Computed values

## a-SiO2 (4.1 OH/nm²), reaction O-H* + SiMe(NMe2)3 → O-SiMe(NMe2)2* + HNMe2 (first ligand exchange), in-plane supercell area of 1.45 nm²
HSE06-D3(BJ)//r2SCAN+rVV10 results
remark: r2SCAN+rVV10 missed its lab check on barriers; one patch of a glass that a learned potential made
E_act (adsorbed reactants → TS): 0.99 eV
transition-state energy relative to the separated reactants: -0.37 eV
reverse activation energy relative to the adsorbed products: 1.62 eV
overall energy barrier including desorption (largest rise from any state to a subsequent one): 0.99 eV

## Cl-covered Ru(10-10) (1.1 Cl atoms per nm² on the terrace), etch step *RuOCl2 + *Cl → RuOCl3(g) (the Ru is an adatom, and takes Cl from the terrace), surface area of 0.92 nm² per cell
r2SCAN+rVV10 results
remark: not checked against measurements; r2SCAN+rVV10's magnetism here may be an artefact
activation energy: 0.57 eV

## bare p(2×2)-reconstructed Si0.5Ge0.5(100) with buckled dimers, etch step CH3F(g) → CH3 (on 1 Ge) + F (on 1 Si) (CH3F breaking its C-F bond), simulation cell of 1.22 nm²
r2SCAN+rVV10 results
remark: not checked against measurements; one random arrangement of the alloy
E_act (adsorbed reactants → TS): 0.20 eV
transition-state energy relative to the separated reactants: -0.26 eV
Ea (reverse): 2.94 eV
effective barrier (largest energy rise from an earlier to a later state along the pathway): 0.20 eV

## Ge(111), with one F on each top Ge atom, etch step (*Ge)3GeF + H2O(g) + H2O(g) → (*Ge)3Ge(OH) + HF(g) + H2O(g) (H2O replacing F, with a second H2O as the proton's relay), 1.25 nm² cell
r2SCAN+rVV10 results
remark: this method missed its lab check on barriers
E(TS) − E(adsorbed state): 0.19 eV
transition-state energy relative to the separated reactants: -1.10 eV
reverse activation energy from the adsorbed products: 0.08 eV
overall barrier including desorption (largest rise from any state to a later one): 1.43 eV